## Ir$_{7}$Ga$_{3}$ (C2/m, #12)
PBEsol results
E$_{form}$: -0.02 eV atom⁻¹

## CO$_{2}$ (P4$_{2}$/mnm, #136)
mBEEF results
remark: doubtful: it includes the strain energy of another functional's geometry
E$_{form}$: -1.43 eV atom⁻¹

## In$_{2}$Al$_{7}$ (P-31m, #162)
SevenNet-0 (machine-learned potential) results
E$_{form}$: 0.13 eV atom⁻¹

## Hf$_{4}$TiMo (Amm2, #38)
r²SCAN+rVV10 results
remark: doubtful: it includes the strain energy of another functional's geometry
E$_{form}$: 0.03 eV atom⁻¹